Calculated properties

| Compound | Case | Method | Remark | Result |
|---|---|---|---|---|
| clean InP(110) surface after uptake of 12.2 F atoms/nm² | removal of one surface atom as InF3(g), 1.47 nm² cell | RPBE//r²SCAN+rVV10 | not checked against measurements; a rebuilt layer, which a real surface needn't reach; an upper bound | removal energy at the easiest site found, with any ligands taken from the surface 2.90 eV |
| O site occupied by C in a stack of amorphous HfO2 between two W(110) contacts with an extra 6.2 O per nm² | 1.0 Å from the electrode's outer plane at interface 1, at a site bonded to 1 Hf + 2 W, 8.8×10¹³ per cm² | PBEsol | one site in one model; another form of the defect shifts it differently; only its sign was checked against measurements | change in the barrier to electrons at the gate electrode (positive when the effective work function goes up) -0.02 eV |
| gas-phase dissociative ionization e⁻ + InBr3(thf) → InBr2(thf)⁺ + Br + 2 e⁻ | thf: tetrahydrofuran | PBE0-D3(BJ)//ωB97X-D3(BJ) | not checked against measurements | 0 K thermochemical threshold energy 9.99 eV |
| H3O⁺-assisted Si–O bond cleavage by HF in the low-k organosilicate cluster model Si(CH3)(OH)2-OSiH3 in aqueous solution | 3 further explicit waters, etchant at 1 mol/L, its parts already together, associative path | ωB97M-V/SMD//B3LYP-D4 | this method missed its lab check | electronic energy of the exit-channel complex relative to the separated-reactant asymptote -56.8 kJ mol⁻¹ |
| rutile titania | Al replacing Ti neighboring a vacant O site, charge 0, spin 1/2, about C1 symmetry, nucleus: O with 3 Ti at 1.87 to 2.01 Å, 2.01 Å from the atom with the most spin | HSE06 | - | principal component of A(¹⁷O) with the smallest absolute value -0.11 MHz; ¹⁷O principal hyperfine coupling constant (middle by magnitude) 9.59 MHz; ¹⁷O principal hyperfine coupling constant (largest in magnitude) 13.1 MHz; core contribution to the ¹⁷O Fermi contact term -1.65 MHz |
| clean (0001) facet of Ru | reaction MoCl5 → MoCl4* + Cl* at a full inhibitor layer of aniline (bound by aniline → C6H6N* + ½ H2; 1.9 per nm²), 1.57 nm² cell, gas at 10 Pa | transition-state theory on optB88-vdW//r²SCAN+rVV10 | not checked against measurements; an unconfirmed saddle; the inhibitors move aside, over an unknown barrier; with estimated vibrations | base-10 logarithm of the unimolecular rate constant from the adsorbed state in s⁻¹ at 400 °C 12.4; log10 of the probability of reaction per gas-surface collision at 400 °C 0.0 |
| W(110) with 3.5×10¹⁴ Cl/cm² on its terrace | etch step *WCl3 + *Cl → WCl4(g) (the W is an adatom, and takes Cl from the terrace), 1.13 nm² cell | r²SCAN+rVV10 | - | Bader atomic charge of the reacting chlorine atom in the transition-state structure -0.62 e |
| gaseous BCl2(SMe) | name: dichloro(methanethiolato)borane | binary-encounter-Bethe (BEB) theory on Hartree-Fock orbitals with an ωB97M-V threshold | not checked against measurements | total electron impact ionisation cross-section at 70 eV 13.8 Å²; total electron impact ionisation cross-section at 100 eV 13.2 Å²; total electron impact ionisation cross-section at 200 eV 10.2 Å²; total electron impact ionisation cross-section at 500 eV 5.87 Å²; total electron impact ionisation cross-section at 1000 eV 3.53 Å² |